Relaxed structures from a DFT study of Al on Y's site next to N on O's site in Y2O3 (Ia-3)

They can include metastable forms, forms that only their symmetry keeps from distorting, and reference structures, such as a clean host or a free molecule. Many lattices were held, and may come from another functional. Learned potentials proposed many of the starting structures, and made any amorphous part.

A supercell with the defect (1 Al, 1 N, 47 O and 31 Y atoms, charge +2, net moment 1 μB), relaxed in r2SCAN:
80
Lattice="0 10.6089 0 0 0 -10.6089 -10.6089 0 0" pbc="T T T"
Y -5.266 0.037 -10.554
Y -5.291 5.321 -10.596
Y -2.663 7.619 -10.606
Y -7.884 8.313 -10.576
O -3.803 3.939 -9.558
O -9.097 6.698 -9.591
O -1.447 9.257 -9.633
O -6.789 1.388 -9.52
O -0.992 1.472 -9.263
O -9.55 3.788 -9.254
O -4.259 6.823 -9.218
O -6.34 9.111 -9.208
O -9.214 9.577 -9.224
O -3.901 1.073 -9.09
O -6.673 4.268 -9.113
O -1.365 6.364 -9.117
Y -5.302 2.662 -8.264
Y -10.594 7.965 -8.324
Y -8.307 5.289 -7.983
Y -2.986 5.31 -7.955
Y -2.31 10.591 -7.981
Y -7.63 0.012 -7.941
Y -10.598 2.654 -7.63
Y -5.302 7.944 -7.602
O -9.269 1 -6.804
O -1.377 4.236 -6.81
O -6.697 6.333 -6.771
O -3.968 9.577 -6.79
O -4.256 3.815 -6.667
O -9.558 6.808 -6.687
O -1.042 9.12 -6.692
O -6.367 1.474 -6.623
O -1.525 1.367 -6.359
O -9.114 3.917 -6.367
O -3.832 6.679 -6.351
O -6.903 9.228 -6.267
Y -0.114 0.114 -5.304
Y -8.003 2.302 -5.273
Y -2.677 2.988 -5.298
Y -5.289 5.272 -5.284
Y -0.019 5.271 -5.336
Y -7.889 7.496 -5.346
Y -2.683 8.297 -5.329
Y -5.339 10.589 -5.267
O -1.555 6.627 -4.289
O -3.866 1.366 -4.245
O -6.816 3.909 -4.236
O -9.658 1.547 -4.039
O -1.058 3.801 -3.929
O -6.337 6.782 -3.922
O -4.264 9.118 -3.917
O -3.943 4.231 -3.793
O -9.246 6.407 -3.842
O -1.375 9.532 -3.837
O -6.811 0.993 -3.614
Y -5.315 2.661 -2.958
Y -0.161 7.821 -3.04
N -9.052 9.49 -2.903
Y -2.998 0.004 -2.641
Y -7.616 5.312 -2.639
Y -2.345 5.254 -2.639
Al -7.847 0.265 -2.357
Y -10.565 2.631 -2.372
Y -5.306 7.979 -2.307
O -9.498 9.071 -1.629
O -1.325 1.041 -1.515
O -9.219 4.232 -1.504
O -3.936 6.374 -1.501
O -6.744 9.752 -1.458
O -4.236 1.507 -1.359
O -6.335 3.849 -1.365
O -1.054 6.791 -1.373
O -8.844 1.26 -1.222
O -1.479 3.919 -1.051
O -6.786 6.735 -1.055
O -3.838 9.244 -1.036
Y -10.597 0.056 -0.016
Y -2.636 2.334 0.001
Y -7.909 2.997 -0.004
Y -10.605 5.284 -0.006

A supercell with the defect (1 Al, 1 N, 47 O and 31 Y atoms, charge +2, net moment 1 μB), relaxed in HSE06:
80
Lattice="0 10.6089 0 0 0 -10.6089 -10.6089 0 0" pbc="T T T"
Y -5.266 0.037 -10.554
Y -5.289 5.318 -10.597
Y -2.66 7.615 -10.606
Y -7.879 8.312 -10.568
O -3.808 3.937 -9.556
O -9.096 6.695 -9.587
O -1.445 9.255 -9.622
O -6.785 1.388 -9.519
O -1.003 1.472 -9.259
O -9.55 3.788 -9.255
O -4.255 6.818 -9.22
O -6.341 9.112 -9.205
O -9.215 9.573 -9.228
O -3.903 1.07 -9.093
O -6.674 4.264 -9.118
O -1.365 6.364 -9.119
Y -5.302 2.659 -8.267
Y -10.594 7.962 -8.324
Y -8.309 5.284 -7.986
Y -2.988 5.308 -7.957
Y -2.312 10.592 -7.979
Y -7.627 0.012 -7.94
Y -10.6 2.659 -7.629
Y -5.296 7.941 -7.604
O -9.27 1.005 -6.806
O -1.379 4.237 -6.806
O -6.691 6.328 -6.776
O -3.967 9.571 -6.786
O -4.253 3.813 -6.668
O -9.554 6.802 -6.69
O -1.042 9.127 -6.691
O -6.37 1.467 -6.624
O -1.529 1.372 -6.362
O -9.12 3.918 -6.37
O -3.832 6.678 -6.354
O -6.902 9.221 -6.271
Y -7.878 7.479 -5.359
Y -0.124 0.13 -5.309
Y -8.009 2.302 -5.273
Y -2.679 2.992 -5.297
Y -5.284 5.268 -5.285
Y -0.019 5.272 -5.336
Y -2.68 8.299 -5.329
Y -5.339 10.584 -5.27
O -1.55 6.633 -4.283
O -3.873 1.365 -4.246
O -6.812 3.908 -4.237
O -9.67 1.564 -4.05
O -1.063 3.808 -3.928
O -9.243 6.413 -3.85
O -6.335 6.776 -3.925
O -4.261 9.118 -3.918
O -3.942 4.229 -3.794
O -1.373 9.533 -3.842
O -6.82 0.998 -3.612
Y -5.317 2.661 -2.961
Y -0.16 7.82 -3.041
N -9.065 9.485 -2.868
Y -3.002 0.003 -2.642
Y -7.611 5.313 -2.641
Y -2.341 5.253 -2.639
Y -10.567 2.633 -2.373
Al -7.85 0.265 -2.35
Y -5.299 7.972 -2.306
O -9.505 9.064 -1.62
O -1.326 1.042 -1.509
O -9.218 4.234 -1.504
O -3.932 6.372 -1.497
O -4.236 1.504 -1.36
O -6.337 3.852 -1.367
O -1.054 6.789 -1.375
O -6.743 9.755 -1.448
O -8.846 1.269 -1.219
O -1.477 3.92 -1.05
O -6.777 6.738 -1.056
O -3.839 9.241 -1.04
Y -10.607 0.058 -0.003
Y -2.64 2.332 -0.001
Y -7.906 3 -0.005
Y -10.604 5.283 -0.008

A supercell with the defect (1 Al, 1 N, 47 O and 31 Y atoms, charge +2, net moment 1 μB), relaxed in PBEsol:
80
Lattice="0 10.6089 0 0 0 -10.6089 -10.6089 0 0" pbc="T T T"
Y -5.269 0.039 -10.558
Y -10.607 0.06 -10.608
Y -5.292 5.32 -10.599
Y -7.88 8.318 -10.569
O -3.813 3.936 -9.558
O -9.105 6.699 -9.589
O -1.447 9.256 -9.621
O -6.783 1.39 -9.516
O -1.004 1.47 -9.257
O -9.551 3.796 -9.252
O -4.257 6.814 -9.22
O -6.342 9.118 -9.208
O -9.215 9.571 -9.221
O -3.902 1.075 -9.099
O -6.676 4.265 -9.122
O -1.369 6.366 -9.126
Y -5.302 2.662 -8.272
Y -10.596 7.962 -8.328
Y -8.315 5.287 -7.988
Y -2.992 5.309 -7.959
Y -2.309 10.593 -7.98
Y -7.624 0.014 -7.939
Y -10.599 2.659 -7.624
Y -5.298 7.943 -7.601
O -9.268 1.007 -6.798
O -1.38 4.235 -6.803
O -6.694 6.327 -6.773
O -3.965 9.573 -6.785
O -4.251 3.818 -6.671
O -9.553 6.795 -6.695
O -1.044 9.131 -6.693
O -6.371 1.468 -6.625
O -1.518 1.373 -6.361
O -9.123 3.914 -6.371
O -3.837 6.68 -6.358
O -6.889 9.219 -6.279
Y -7.879 7.482 -5.359
Y -0.12 0.122 -5.306
Y -8.003 2.3 -5.276
Y -2.676 2.995 -5.298
Y -5.284 5.269 -5.286
Y -0.018 5.272 -5.336
Y -2.682 8.301 -5.33
Y -5.335 10.587 -5.27
O -1.55 6.627 -4.289
O -3.866 1.366 -4.246
O -6.805 3.908 -4.236
O -9.645 1.541 -4.03
O -1.057 3.804 -3.928
O -9.242 6.411 -3.852
O -6.335 6.773 -3.924
O -4.261 9.122 -3.918
O -3.937 4.228 -3.801
O -1.382 9.529 -3.844
O -6.802 1.002 -3.624
Y -5.312 2.661 -2.964
Y -0.161 7.82 -3.047
N -9.08 9.488 -2.876
Y -3.004 0.002 -2.643
Y -7.609 5.311 -2.642
Y -2.338 5.253 -2.64
Al -7.865 0.273 -2.364
Y -10.567 2.632 -2.364
Y -5.304 7.975 -2.305
O -9.512 9.068 -1.613
O -1.328 1.042 -1.504
O -9.217 4.231 -1.499
O -3.933 6.375 -1.496
O -6.748 9.748 -1.45
O -4.233 1.5 -1.362
O -6.339 3.851 -1.369
O -1.06 6.783 -1.379
O -8.863 1.271 -1.204
O -1.474 3.917 -1.054
O -6.778 6.736 -1.057
O -3.845 9.241 -1.042
Y -2.641 2.329 -0.002
Y -7.909 3.004 -0.004
Y -10.605 5.286 -0.009
Y -2.663 7.613 0.001

A supercell with the defect (1 Al, 1 N, 47 O and 31 Y atoms, charge +2, net moment 1 μB), relaxed in RPBE:
80
Lattice="0 10.6089 0 0 0 -10.6089 -10.6089 0 0" pbc="T T T"
Y -5.267 0.04 -10.556
Y -5.293 5.322 -10.597
Y -2.663 7.621 -10.605
Y -7.882 8.317 -10.578
O -3.798 3.944 -9.564
O -9.09 6.698 -9.595
O -1.454 9.262 -9.632
O -6.794 1.388 -9.521
O -0.99 1.479 -9.265
O -9.555 3.783 -9.254
O -4.266 6.831 -9.22
O -6.339 9.107 -9.211
O -9.217 9.582 -9.222
O -3.902 1.071 -9.083
O -6.672 4.277 -9.104
O -1.363 6.361 -9.109
Y -5.303 2.664 -8.264
Y -10.593 7.966 -8.324
Y -8.308 5.294 -7.981
Y -2.987 5.311 -7.956
Y -2.31 10.59 -7.978
Y -7.633 0.015 -7.941
Y -10.597 2.654 -7.628
Y -5.307 7.944 -7.602
O -9.271 0.996 -6.807
O -1.377 4.236 -6.818
O -6.704 6.339 -6.77
O -3.974 9.581 -6.8
O -4.261 3.81 -6.664
O -9.567 6.819 -6.68
O -1.033 9.113 -6.686
O -6.361 1.486 -6.623
O -9.11 3.919 -6.362
O -3.832 6.678 -6.35
O -1.523 1.36 -6.347
O -6.928 9.244 -6.255
Y -0.104 0.104 -5.298
Y -7.996 2.303 -5.276
Y -2.678 2.986 -5.298
Y -5.292 5.276 -5.283
Y -0.019 5.27 -5.338
Y -7.899 7.509 -5.335
Y -2.685 8.297 -5.332
Y -5.34 10.591 -5.267
O -3.855 1.363 -4.252
O -1.569 6.619 -4.297
O -6.82 3.914 -4.239
O -9.626 1.521 -4.018
O -1.048 3.786 -3.934
O -6.336 6.793 -3.922
O -4.268 9.11 -3.923
O -3.943 4.235 -3.788
O -9.251 6.394 -3.836
O -1.376 9.534 -3.832
O -6.792 0.996 -3.626
Y -0.166 7.815 -3.051
Y -5.313 2.661 -2.958
N -9.043 9.467 -2.94
Y -2.997 0.004 -2.643
Y -7.617 5.313 -2.639
Y -2.345 5.252 -2.637
Al -7.861 0.267 -2.38
Y -10.562 2.629 -2.372
Y -5.308 7.983 -2.307
O -9.493 9.063 -1.654
O -1.322 1.036 -1.523
O -9.222 4.235 -1.509
O -3.936 6.371 -1.508
O -6.735 9.752 -1.468
O -4.238 1.514 -1.356
O -6.332 3.84 -1.361
O -1.047 6.802 -1.368
O -8.847 1.258 -1.208
O -1.482 3.922 -1.047
O -6.79 6.732 -1.049
O -3.83 9.248 -1.033
Y -10.601 0.061 -0.013
Y -2.638 2.336 0.001
Y -7.91 2.995 -0.002
Y -10.604 5.285 -0.005
